Calculated properties

r2SCAN ΔSCF on r2SCAN+rVV10 geometries run on Mo(110) slab with a p(2×1) array of O adatoms in threefold-coordinated hollows (½ monolayer), C atom (bonded to 3 H and In; C-In 2.22 Å) of intact adsorbed InMe3, coverage 0.89 per nm² (remark: its lab check passed, but had no case like this; at best metastable, as a reacted form is lower) finished: C 1s XPS peak position on a Fermi-referenced binding-energy scale calibrated with one measured line = 282.68 eV
PBEsol ΔSCF on r2SCAN+rVV10 geometries run on dried a-SiO₂ slab with a free OH coverage of 1.4 nm⁻² and strained Si exposed at the surface, C atom (bonded to 3 H and O; one of 4 alike) of intact adsorbed Hf(OMe)4, coverage 0.69 per nm² (remark: its lab check passed, but had no case like this; one small patch, and a learned potential made the glass; the surface is metastable, as it has a lower form; at best metastable, as a reacted form is lower) finished: carbon 1s ionisation energy referred to the adsorbate-free surface's vacuum level after calibration against a single measured line = 292.70 eV
HSE06 ΔSCF on r2SCAN+rVV10 geometries run on bare monoclinic-phase HfO₂ (-111) substrate, C atom (bonded to 3 H and C) of intact adsorbed EtOH, coverage 0.76 per nm² (remark: its lab check passed, but had no case like this) finished: carbon 1s ionisation energy referred to the adsorbate-free surface's vacuum level after calibration against a single measured line = 290.49 eV
HSE06 ΔSCF on r2SCAN+rVV10 geometries run on amorphous Al₂O₃ with a surface OH density of 7.2 nm⁻², C atom (bonded to H and 2 C; C-C 1.41 Å; one of 3 alike) of intact adsorbed MgCp2, coverage 0.90 per nm² (remark: its lab check passed, but had no case like this; one small patch, and a learned potential made the glass; the surface is metastable, as it has a lower form; partly dissociated, with a bond stretched by over 18%; a bond of the surface opens) finished: carbon 1s ionisation energy referred to the adsorbate-free surface's vacuum level after calibration against a single measured line = 287.90 eV
RPBE ΔSCF on r2SCAN+rVV10 geometries run on Ru(0001) surface with a monolayer of hydrogen adsorbed at fcc hollow sites, C atom (in C11H24N3Zr, which has no bond to the surface; bonded to 3 H and N; C-N 1.44 Å) of reacted ZrCp(NMe2)3 (turned into C11H24N3Zr (with H from the slab, with no bond to the surface)), coverage 0.99 per nm² (remark: its lab check passed, but had no case like this; other products may be lower; the hole is probably overscreened in this small cell; a charge-transfer final state, so the main line may lie higher) finished: C 1s XPS peak position on a Fermi-referenced binding-energy scale calibrated with one measured line = 286.36 eV